{"formula": "wurtzite zinc oxide", "case": "Cu–vacancy defect pair (Cu_Zn–Vac_O), charge +2, spin 1/2, about Cs symmetry, nucleus: Zn with 4 O at 1.94 to 2.02 Å, 2.89 Å from the atom with the most spin, mean of 2 alike", "xc": "DD-PBE0 on HSE06 geometries", "C_Q(⁶⁷Zn) [MHz]": 9.47, "local spin population from Voronoi analysis [electrons]": 0.000}